{"formula": "WZ indium phosphide", "case": "-1% strain applied along the [0001] axis", "xc": "r2SCAN", "remark": "doubtful", "mean electronic relative permittivity": 9.302, "experiment": "unstrained InP (F-43m): electronic permittivity = 9.52 (300 K)"}
{"formula": "HfSiC2", "sg": "P63mc", "case": "+1% biaxial strain in the (0001) plane", "xc": "PBE", "remark": "doubtful", "mean electronic relative permittivity": 11.48, "long-wavelength refractive index (mean over directions)": 3.388}
{"formula": "trigonal Al2PAs", "sg": "P3m1, #156", "xc": "PBEsol+D4", "mean electronic relative permittivity": 8.894, "long-wavelength refractive index (mean over directions)": 2.982, "birefringence (extraordinary less ordinary index)": -0.001}
{"formula": "orthorhombic GaLiAsCl", "sg": "I212121, #24", "case": "under an applied pressure of 3 GPa", "xc": "PBE", "remark": "doubtful", "mean electronic relative permittivity": 6.585}
{"formula": "MgZnO2", "sg": "R-3m", "case": "-4.5% biaxial strain in the (0001) plane", "xc": "r2SCAN", "mean electronic relative permittivity": 3.643}
{"formula": "tetragonal ZnNaP", "sg": "P4/nmm, #129", "case": "-3% strain applied along the [001] axis", "xc": "PBEsol", "remark": "doubtful", "mean electronic relative permittivity": 9.396}
{"formula": "halite (sodium chloride)", "xc": "PBE+D3(BJ)", "mean electronic relative permittivity": 2.531, "long-wavelength refractive index (mean over directions)": 1.591, "birefringence (extraordinary less ordinary index)": 0.000, "experiment": "electronic permittivity = 2.25 (cubic), refractive index = 1.55 (at 690 nm)"}
{"formula": "rock-salt sodium iodide", "xc": "AM05", "mean electronic relative permittivity": 3.333, "long-wavelength refractive index (mean over directions)": 1.826, "birefringence (extraordinary less ordinary index)": 0.000, "experiment": "electronic permittivity = 3.01 (290 K), refractive index = 1.775 (undoped)"}